Q: What does optB88-vdW//rev-vdW-DF2 give for the surface reaction CH3CH(CH3)OH_ads → CH3CH(CH2)OH_ads + H_ads on single-crystal Ir(111) (remark: the same calculation in rev-vdW-DF2 missed its lab check)?
A: The forward activation barrier from the adsorbed reactant is 0.78 eV and the apparent activation energy relative to the gas-phase reactant is -0.13 eV.

Q: What does r2SCAN+rVV10//rev-vdW-DF2 give for *CH3CH2OH → *CH3CHOH + *H on Mo(110) predosed with bromine to 5.3 atoms nm⁻² (periodic surface cell of 1.12 square nanometres) (remark: the same calculation in rev-vdW-DF2 missed its lab check on clean surfaces' barriers; the layer rearranges into a higher form than its reference, and a lower one may exist; the barrier may be too high, as the path starts above the reactants' lowest state)?
A: The forward activation barrier from the adsorbed reactant is 0.97 eV and the reverse barrier height, Eb,rev, from products at infinite separation on the surface is 0.92 eV.

Q: What does optB88-vdW//rev-vdW-DF2 give for the surface reaction RuHOF3_ads → RuOF3_ads + H_ads on single-crystal Ru(0001) (remark: the same calculation in rev-vdW-DF2 missed its lab check; further bonds break past the saddle)?
A: The forward activation barrier from the adsorbed reactant is 0.45 eV.

Task: estimate the r2SCAN+rVV10//rev-vdW-DF2 result for the surface reaction CCHCHCHC_ads → CCHCHCC_ads + H_ads on single-crystal Cu(111) (remark: the same calculation in rev-vdW-DF2 missed its lab check; a much lower path may exist).
Answer: forward activation barrier from the adsorbed reactant 1.70 eV